Simulation summary

LiBa4AgC2O10 (I-42m); r2SCAN+D3(BJ); electron band mass: 1.72 m₀
CsRbSc2O4 (P-6m2); N12; electron band mass: 0.50 m₀
ScY2AlO6 (C2/m); r²SCAN; electron band mass: 0.98 m₀
CaCu2SiTe4 (I-42m); r²SCAN; electron band mass: 0.58 m₀